Al2O3-SiO2 glass (35.1 mol% Al2O3, balance SiO2)
functional: r2SCAN+rVV10
remark: a learned potential made the glass
electronic contribution to the dielectric constant: 2.44
total static dielectric constant: 5.97

Se58As19Si18Sb5 glass
functional: r2SCAN+rVV10
remark: a learned potential made the glass
electronic contribution to the dielectric constant: 6.07
total static dielectric constant: 8.88

Se89As11 glass
functional: r2SCAN+rVV10
remark: a learned potential made the glass
electronic contribution to the dielectric constant: 7.65
total static dielectric constant: 9.34

amorphous Al80P20 oxide
functional: r2SCAN+rVV10
remark: a learned potential made the glass
electronic contribution to the dielectric constant: 2.54
total static dielectric constant: 6.29